RbFe(SeO3)(SeO4) (R-3m) by r2SCAN with spin–orbit coupling -> orbital moments (spins along a, Fe) 0.015 μB, orbital moments (spins along [0.50 1 0.27], Fe) 0.016 μB
PuPd6Hg intermetallic (P4/mmm) by r²SCAN -> field gradient Vzz (Hg) 1.17 ×10²¹ V/m², field gradient's asymmetry (Hg) 0.75, quadrupole coupling size (Hg) 11.0 MHz, highest NQR line (Hg) 5.99 MHz
diopside (calcium magnesium disilicate) (C2/c), N_O defect, site 8f at 0.15 0.02 0.0, in the growth that favours it most by r2SCAN with HSE06 band edges -> formation energy with Fermi level in mid gap 1.07 eV
HfRh3B (Pm-3m), holes by HSE06 with spin–orbit coupling -> Seebeck coefficient at 900 K (doping 1e+18 per cm³) -33 μV/K, Seebeck coefficient at 900 K (doping 1e+19 per cm³) -23 μV/K, Seebeck coefficient at 900 K (doping 1e+20 per cm³) 77 μV/K, Seebeck coefficient at 900 K (doping 1e+21 per cm³) 166 μV/K